AgCu₂Al in Pmmn, (100) surface plane, film thickness 12.9 Å by DFT-PBEsol => vacuum work function 4.86 eV
Sc₂Co₆B in Fm3̄m by hybrid DFT (HSE06) => density of states within about 0.4 eV of the Fermi energy 0.463 states/eV per atom
NbMoCo2Si2 in Pmn21 by PET-OMat-S (machine-learned potential) => bulk modulus B 222 GPa
W₂NiB₂ in Immm by DFT (r2SCAN) => lattice parameter a 3.189 angstrom, b 4.543 angstrom, lattice parameter c 7.062 angstrom, density ρ 14.54 g/cc, mean NN distance 2.089 angstrom, min. internuclear distance 1.853 angstrom
Ta₆Mo₆S₁₁NSe₁₂, two-dimensional structure by r2SCAN+SOC => density of states within about 0.4 eV of the Fermi energy 0.420 states/eV per atom
NbRhP in Pnma, neutral O in an interstitial position, calculated in a cell of 24 atoms by DFT (r2SCAN) => greatest distance moved by any host atom 0.315 angstrom
GeS₂ in Fdd2, (100) surface plane, film thickness 11.9 Å by BEEF-vdW (remark: doubtful: it includes the strain energy of another functional's geometry) => surface energy per unit area 0.40 J m-2
TaV₅C₄ in C2/m, (100) surface plane, film thickness 18.4 Å by r2SCAN+SOC (remark: doubtful: it includes the strain energy of another functional's geometry) => surface energy per unit area 2.50 J m-2
Cs₂Ni₃S₄ in Fmmm by DFT-PBEsol => V/N 23.5 Å³ per atom
CeMo₂CSi₂ in P4/mmm, As incorporated on the Si sublattice, 1 out of 8 by optB86b-vdW => density of states within about 0.4 eV of the Fermi energy 1.540 states/eV per atom
Cd₅ZnSTe₅ in Pmm2, neutral S interstitial, 24-atom cell, chemical potentials of the pure elements by r2SCAN+rVV10 => E_form 0.77 eV
Ti₂TaSiGe₅ in C2 by DFT (r2SCAN) => avg. distance from Ge to its 10 NNs 2.758 angstrom, avg. distance from Si to its 10 NNs 2.744 angstrom
Cs₂K₂HgSb₂ in R3̄m, (112̄0) surface plane, film thickness 15.2 Å by hybrid DFT (HSE06) => mean NN distance 3.257 angstrom, geometric slab thickness excluding atomic radii 13.01 angstrom, min. internuclear distance 2.663 angstrom
MoCoGe in Pnma, (001) surface plane, film thickness 10.4 Å by r2SCAN+rVV10 => vacuum work function 4.52 eV
SiO2 in P1 by DFT-PBEsol => strong-absorption onset (α = 10 μm⁻¹) 7.693 eV, reflectance at 589 nm 3.707 %, refractive index at a wavelength of 589 nm 1.477, imaginary refractive index (589 nm) 0.000, refractive index at a wavelength of 193 nm 1.650, imaginary refractive index (193 nm) 0.005; vs measured: SiO2 (amorphous, fused silica): refractive index 1.484 (at 313.2 nm)
CsMgI₃ in P6₃/mmc, Br incorporated on the I sublattice, 1 out of 18 by M06-SX => theoretical maximum gap around the Fermi energy 4.424 eV, theoretical energy gap between occupied and unoccupied states 4.424 eV; vs measured: undoped CsMgI3 (CsNiCl3 type, P63/mmc): band gap 4.8 eV (approximate value)
Y₂PdGe in Amm2, (010) surface plane, film thickness 7.7 Å by HSE12 => density of states within about 0.2 eV of the Fermi energy 0.347 states/eV per atom
Ra₂SrPtO₆ in Fm3̄m by DFT-PBEsol => Voigt-Reuss-Hill Poisson ratio ν_VRH 0.322, vL (polycrystal) 4.424 km/s, polycrystalline shear wave velocity 2.267 km/s, θD^el 301.1 K
RbGeFBr₂ in P2₁/m, In incorporated on the Ge sublattice, 1 out of 6 by hybrid DFT (HSE06) => lattice parameter a 5.752 angstrom, b 8.161 angstrom, lattice parameter c 8.189 angstrom, average distance from the dopant site to its nearest neighbor 2.026 angstrom, ΔV_atom/V_atom 0.336 %
Ta₂VRu₅ in Pbam, (100) surface plane, film thickness 13.3 Å by BEEF-vdW => density of states within about 0.2 eV of the Fermi energy 0.706 states/eV per atom
NbCoCuIn in F4̄3m, Ru incorporated on the Co sublattice, 1 out of 8 by DFT (r2SCAN) => lattice parameter a 6.187 angstrom, average nearest-neighbor distance at the 8-coordinate dopant site 2.733 angstrom, ΔV_atom/V_atom 1.055 %
Co₂In₃ in P3̄m1 by HSE12s => density of states within about 0.4 eV of the Fermi energy 0.247 states/eV per atom, spin polarization near the Fermi level 5.45 %, maximum site-projected spin moment 1.960 μ_B
SmNi₂Sb₂ in P4/nmm by DFT (r2SCAN) (remark: not the ground state) => V/N 19.9 Å³ per atom
Pd₆Ge₂S in P6̄2m, Mn incorporated on the Pd sublattice (4-fold site), doped with 5.56% manganese by DFT (r2SCAN) => density of states within about 0.4 eV of the Fermi energy 0.355 states/eV per atom, spin polarization near the Fermi level -2.61 %, net magnetic moment of the simulation cell (spin only) 1.868 μ_B, maximum site-projected spin moment 2.733 μ_B